Computed values

Calculations on neutral V(S) (site 8 of 8) in Mo2S8WZr (P3m1) (supercell of 36 atoms) with r2SCAN+rVV10 yield a N(E) within ~0.4 eV of EF of 0.191 states/eV per atom.
With r²SCAN, we obtain for Ga(Si) (9-fold site) in BaRh6Si4 (P-6m2) (sublattice concentration 1/12) a N(E) within ~0.4 eV of EF of 0.367 states/eV per atom.
With HSE06, we obtain for Hg(In) (12-fold site) in In5LaMn (P4/mmm) (sublattice concentration 1/20) a N(E) within ~0.4 eV of EF of 0.400 states/eV per atom, a spin polarization near the Fermi level of -6.43 %, a net magnetic moment of the simulation cell (spin only) of 15.1 Bohr magnetons and a maximum spin magnetic moment on a single atom of 4.122 Bohr magnetons.
Calculations on neutral V(Cr) in CrHf2Rh (P4/mmm) (supercell of 32 atoms) with r²SCAN yield a N(E) within ~0.4 eV of EF of 0.613 states/eV per atom, a spin polarization near the Fermi level of -47.86 %, a net magnetic moment of the simulation cell (spin only) of 7.945 Bohr magnetons and a maximum spin magnetic moment on a single atom of 2.620 Bohr magnetons.
Calculations on neutral V(S) (site 1 of 7) in MoNb3S7Se (R3m) (supercell of 36 atoms) with LDA yield a N(E) within ~0.4 eV of EF of 0.637 states/eV per atom.
Calculations on GeNi2Pd2Si (P4mm) with optB86b-vdW yield a N(E) within ~0.4 eV of EF of 0.208 states/eV per atom.
Calculations on Ag(Pt) (next to 4 Mg and 8 Pt) in MgPt3 (Cmmm) (8.33% Ag-doped) with HSE06 yield a N(E) within ~0.4 eV of EF of 0.467 states/eV per atom.
Calculations on Cl(O) (site 2 of 6) in NbO8Ti3 (Pmm2) (sublattice concentration 1/16) with TM yield a N(E) within ~0.4 eV of EF of 0.409 states/eV per atom.